DFT results

crystal	space group	case	method	remark	result
CdHgZn2Te4	Cm	-	r2SCAN	-	atomic volume 31.9 Å^3/atom
Cs4HCl2Br	P2/m	substitutional Ba on the Cs site (next to 2 Br, 3 Cl and 1 H), 1/16 substitution	HSE06	doubtful: it includes the strain energy of another functional's geometry	substitutional energy 0.85 eV
(001) ScNbSi surface	P4/nmm	t_film = 14.6 Å	BLYP	-	E_vac − EF 1.77 eV
Nb2W4PtAl	Pm	-	PBEsol	-	DOS within ~0.4 eV of EF 0.936 states/eV per atom; energy relative to the composition-weighted average of W6PtAl and Nb6PtAl in their Pm-3 forms 22.21 meV atom⁻¹